DFT results

Calculations on an In atom (neighbours O at 2.07, 2.09, 2.09, 2.17 and 2.42 Å; nearest metal Zn at 2.88 Å; 4.97 Å from the defect) at an O vacancy (charge +1; the missing O was bonded to 1 In and 3 Zn; nearest metals In at 1.8 Å, Zn at 1.9 Å, Zn at 2.2 Å, Zn at 2.6 Å and Zn at 3.3 Å) in indium zinc oxide (amorphous, 1 In per 1 Zn) with HSE06 on r2SCAN geometries (remark: not checked against measurements; a learned potential made the glass; it may ionize in a larger cell; this method's Ga and In couplings were 30 to 70% too small in two measured radicals; the isotropic part lacks core polarization; this form is never the stable one in HSE06) yield an isotropic ¹¹⁵In hyperfine coupling of 74.9 MHz, a principal ¹¹⁵In hyperfine value (smallest in size) of 72.7 MHz, a principal ¹¹⁵In hyperfine value (middle in size) of 72.9 MHz and a principal ¹¹⁵In hyperfine value (largest in size) of 79.0 MHz.

Calculations on the reaction RhCl(CO)2* + Si* → Rh(CO)2* + SiCl* on Rh(111) with harmonic transition-state theory on r2SCAN+rVV10//rev-vdW-DF2 (remark: the same calculation in rev-vdW-DF2 missed its lab check on barriers; the slab's lower magnetic state isn't used) yield a log10 of the forward rate constant in s⁻¹ (200 °C, per site at unit coverages) of 6.6, a log10 of the forward rate constant in s⁻¹ (300 °C, per site at unit coverages) of 7.6, a log10 of the forward rate constant in s⁻¹ (400 °C, per site at unit coverages) of 8.4 and a log10 of the backward rate constant in s⁻¹ (300 °C, per site at unit coverages) of 5.1.

With r2SCAN+rVV10, we obtain for NH3 adsorbed on amorphous Si3N4 with 4.3 F and 4.3 NH per nm² (coverage 0.86 per nm², intact) (remark: one small patch, and a learned potential made the glass; the surface is metastable, as it has a lower form) a net Bader charge on the adsorbate of 0.03 e and a vacuum level shift on adsorption of -0.69 eV.

Calculations on columnar-ordered Mg-substituted wurtzite ZnO (Mg on 25% of cation sites, filled columns parallel to the c axis) (unstressed, Zn36Mg12O48 simulation cell, polarization switching of 48 f.u. along the lowest unconstrained path identified) with r2SCAN meta-GGA (remark: not checked against measurements) yield a switching barrier of 57.2 meV per formula unit.

Calculations on surface decomposition of CH2CNH* to CH2CN* + H* on the Si termination of NiSi2(111) with RPBE//rev-vdW-DF2 (remark: not checked against measurements) yield a reaction energy (each species adsorbed separately) of 0.18 eV.

Calculations on the isolated neutral Mn–La diatomic system (most stable electronic state found, E = 0 for the dissociated atoms) with scalar-relativistic Hartree-Fock (remark: not checked against measurements) yield an interaction energy (0.3 Å apart) of 8681.1 eV, an interaction energy (0.35 Å apart) of 5855.2 eV, an interaction energy (0.4 Å apart) of 4107.3 eV, an interaction energy (0.45 Å apart) of 2923.7 eV, an interaction energy (0.5 Å apart) of 2085.5 eV and an interaction energy (0.6 Å apart) of 1126.4 eV.

Calculations on an In atom (neighbours O at 2.06, 2.06, 2.12, 2.19 and 2.34 Å; nearest metal Ga at 2.93 Å; 2.27 Å from the defect) at an O vacancy (charge +1; the missing O was bonded to 2 In, 1 Ga and 1 Zn; nearest metals Ga at 1.8 Å, In at 2.3 Å, In at 2.4 Å, Zn at 2.5 Å and Ga at 3.2 Å) in non-crystalline In–Ga–Zn oxide with [In]:[Ga]:[Zn] = 2:1:3 with LAK on r2SCAN geometries (remark: a learned potential made the glass; it may ionize in a larger cell; this form is never the stable one in HSE06) yield a net s spin on the atom (in its PAW sphere) of 0.010 electrons, a net p spin on the atom (in its PAW sphere) of 0.008 electrons and a net d spin on the atom (in its PAW sphere) of 0.006 electrons.

Calculations on a Zn atom (neighbours O at 1.89, 1.96 and 2.19 Å; nearest metal Ga at 2.52 Å; 4.31 Å from the defect) with the most spin in its sphere at an O vacancy holding one H (charge 0; as H on metal; the missing O was bonded to 3 Ga; nearest metals Ga at 1.5 Å, Ga at 2.0 Å, Ga at 2.7 Å, Zn at 2.8 Å and Zn at 3.4 Å) in amorphous Ga-Zn oxide (Ga:Zn = 2:1) with HSE06 on r2SCAN geometries (remark: not checked against measurements; a learned potential made the glass; the isotropic part lacks core polarization; this form is never the stable one in HSE06) yield an isotropic ⁶⁷Zn hyperfine coupling of 545 MHz, a principal ⁶⁷Zn hyperfine value (smallest in size) of 531 MHz, a principal ⁶⁷Zn hyperfine value (middle in size) of 533 MHz and a principal ⁶⁷Zn hyperfine value (largest in size) of 569 MHz.

Calculations on the reaction Mn(acac)* + Cl* + Hacac(g) → Mn(acac)2* + HCl(g) at a top Mn atom (originally bonded to 5 Cl) on MnCl2(10-14) (1.58 nm² cell) with RPBE//r2SCAN+rVV10 (remark: not checked against measurements) yield a reaction energy of the ligand's uptake of 1.01 eV.

With r2SCAN + T-matrix and Boltzmann transport, we obtain for a substitutional B impurity (B_C) in cubic C (carbon) (Fd-3m, No. 227) (defects of charge -1, ignoring scattering from mobile carriers) (remark: this method missed its lab check on dopants that give free carriers) a lattice thermal conductivity at 300 K (1e17 defects/cm³) of 2340 W/(m K), a lattice thermal conductivity at 300 K (1e18 defects/cm³) of 2340 W/(m K), a lattice thermal conductivity at 300 K (1e19 defects/cm³) of 2310 W/(m K), a lattice thermal conductivity at 300 K (1e20 defects/cm³) of 2060 W/(m K) and a lattice thermal conductivity at 300 K (1e21 defects/cm³) of 1300 W/(m K).

With HSE06 ΔSCF on r2SCAN+rVV10 geometries, we obtain for a C atom (bonded to 2 H and O) of gaseous formaldehyde (HCHO) (isolated molecule) a core-level C 1s binding energy (from the vacuum level, calibrated to one measured line) of 294.67 eV and a core-level C 1s binding-energy shift (relative to C bonded to 4 H in gaseous CH4) of 3.83 eV.

With ωB97M(2) with measured sublimation enthalpies, we obtain for the reaction Ru(CH2CHCH2)2(cod)(g) + 3/2 (CH3)3CNH2(g) → Ru(s) + 37/6 CH3CHCH2(g) + 3/2 HCN(g) (cod: 1,5-cyclooctadiene) (remark: the same calculation in ωB97M-V missed its lab check) a reaction enthalpy at 298 K of 3.55 eV.

With r2SCAN+rVV10, we obtain for a shorted capacitor of polar (Pca21) ZrO2 (001) between N-ended TaN(111) electrodes (8 cation planes thick, rock-salt TaN strained to fit the film, abrupt single-domain model, polarization counted from cubic fluorite, polarity named as it started) (remark: not checked against measurements) a mean out-of-plane polar cation-anion offset in the bulk of 0.29 Å.

With scalar-relativistic Hartree-Fock, we obtain for the isolated neutral Cu–Tc diatomic system (most stable electronic state found, E = 0 for the dissociated atoms) (remark: not checked against measurements) an interaction energy (2.2 Å apart) of 0.834 eV.

Calculations on the band of the rock of CH3 bonded to Si (mixed with the Si-O stretch of OH bonded to Si; the highest in wavenumber of 3 such; 4 modes per cell) at the reacting site after the step O-H* + SiMe3(NMe2) → O-SiMe3* + HNMe2 on fully OH-covered Si-face 4H-SiC(0001) surface (one OH on each surface Si) (A_cell = 1.0 nm²) with r2SCAN+rVV10 (remark: an idealized termination; the product may have lower forms) yield a harmonic wavenumber of the band's lowest mode of 836 cm-1, a harmonic wavenumber of the band's highest mode of 876 cm-1, a harmonic wavenumber (as seen by a field normal to the surface) of 872 cm-1 and a harmonic wavenumber (as seen by a field parallel to the surface) of 855 cm-1.

Calculations on a substitutional Zn impurity at the Ga site (Zn_Ga) in β-gallia (charge 0, spin 1/2, on the Ga site with 4 O at a mean 1.84 Å, about Cs symmetry, nucleus: Ga with 6 O at 1.93 to 2.14 Å, 4.7 Å from the atom with the most spin, mean of 2 alike) with HSE06 hybrid DFT (remark: the isotropic part lacks core polarization) yield a principal ⁶⁹Ga hyperfine value (smallest in size) of -2.99 MHz, a principal ⁶⁹Ga hyperfine value (middle in size) of -3.90 MHz and a principal ⁶⁹Ga hyperfine value (largest in size) of -3.96 MHz.

Calculations on the reaction CH3C(O)CHC(O)CHO* + O* → CH3C(O)CHC(O)CO* + OH* on the Cu(111) surface with harmonic transition-state theory on r2SCAN+rVV10//rev-vdW-DF2 (remark: the same calculation in rev-vdW-DF2 missed its lab check on barriers; the barrier may be too low, as DFT didn't follow the whole path) yield a log10 of the forward rate constant in s⁻¹ (200 °C, per site at unit coverages) of 1.8, a log10 of the forward rate constant in s⁻¹ (300 °C, per site at unit coverages) of 4.1, a log10 of the forward rate constant in s⁻¹ (400 °C, per site at unit coverages) of 5.7 and a log10 of the backward rate constant in s⁻¹ (300 °C, per site at unit coverages) of 2.8.

With transition-state theory on ωB97M-V//r2SCAN+rVV10, we obtain for H2 adsorbed on a full inhibitor layer of 1,2,4-triazole (bound by triazole + OH* → C2H2N3* + H2O; 3.4 per nm²) on amorphous SiO2 with 4.1 OH per nm² (1.45 nm² cell) (remark: r2SCAN+rVV10 missed its lab check on layers' densities and losses; one patch of a glass that a learned potential made; the slab has a lower form) a log10 of the rate constant of molecular desorption in s⁻¹ (450 °C) of 13.2.

With r2SCAN meta-GGA, we obtain for Sn-substituted Pca2₁ ZrO2, 6.25% of cation sites (zero stress, single Zr30Sn2O64 SQS, homogeneous polarization switching via the tetragonal phase) (remark: not checked against measurements) a switching barrier of 38.4 meV per formula unit, an energy of the reversed state relative to the start, with the dopants left in place of 1.2 meV per formula unit and a spontaneous polarization (half the charge switched along c) of 48.8 μC/cm².

Calculations on Rh on Si's site in MoSi2 (I4/mmm) with LAK + defect scattering theory (remark: not checked against measurements; only the initial slope, as a whole at.% may add far less; may not be converged with the cell's size) yield a residual resistivity in the dilute limit (averaged over directions) of 352 μΩ cm per at.%.

With HSE06 on r2SCAN geometries, we obtain for an O atom (bonded to 3 In and 1 Zn; 3.58 Å from the defect) at interstitial H (charge +1; as a hydroxyl; nearest metals In at 2.5 Å, In at 2.6 Å, In at 2.7 Å, In at 2.9 Å and In at 3.1 Å) in amorphous In-Ga-Zn oxide (In:Ga:Zn = 10:1:1) (remark: such values missed their lab check; a learned potential made the glass; includes a lasting rearrangement of the glass) a quadrupole coupling C_Q of ¹⁷O of -2.03 MHz.

Calculations on the aqueous cleavage of the Ge-O bond of Ge(OH)3-OGe(OH)3 (a cluster model of GeO2) by F⁻ (3 further explicit waters, etchant at 1 mol/L, an alternative to the lowest path found, associative path) with ωB97M-V/C-PCM//B3LYP-D4 (remark: this method missed its lab check) yield a Gibbs energy barrier at 25 °C (largest rise from the reactants or any minimum reached first) of 78.5 kJ/mol.

With r2SCAN with a full core hole, we obtain for an O atom (neighbours Zn at 1.89 Å (which has 4 O), Zn at 2.03 Å (4 O), Zn at 2.04 Å (3 O), In at 2.45 Å (6 O); 2.59 Å from the defect) at an O vacancy (charge 0; the missing O was bonded to 1 In and 3 Zn; nearest metals Zn at 1.6 Å, Zn at 1.8 Å, In at 1.9 Å, Zn at 2.5 Å and Ga at 3.3 Å) in amorphous InGaZnO4 (remark: such values missed their lab check; a learned potential made the glass) a shift of the onset of the O K-edge absorption (relative to the same atom without the defect) of -0.22 eV and a shift of the centroid of the O K-edge absorption (relative to the same atom without the defect) of -0.09 eV.

With r2SCAN-D4/SMD//B3LYP-D4, we obtain for the aqueous cleavage of the Y-O bond of YCl2(H2O)-OY(OH)2(H2O) (a cluster model of Y2O3) by HCl (3 further explicit waters, etchant at 1 mol/L, its parts already together, a path on which the metal first binds the new group) (remark: this method missed its lab check; includes the metal's uptake of water; the metal may hold too few waters; forms with a further bridge, which can be much lower, were left out) a Gibbs energy of the product complex relative to the separated reactants (25 °C) of -83.1 kJ/mol.